Computed values

Within r2SCAN+rVV10, aluminum(110) grown on SrAu2O4(110) is found to have a shortest distance across of 1.75 Å and an interface dipole of -0.695 eV. Within r2SCAN+rVV10, Cu2CdGeTe4(001) grown on boron phosphide (100) is found to have a shortest distance across of 2.11 Å. LaZn(110) grown on InGaSb2(100) [zincblende (110)] was studied in r2SCAN+rVV10, where its shortest distance across equals 2.64 Å and its interface dipole equals -1.24 eV. P42/mnm IrO2(110) on I-42m Cu2CdSnTe4(001) was studied in r2SCAN+rVV10, where its shortest distance across equals 1.94 Å and its interface dipole equals 1.26 eV.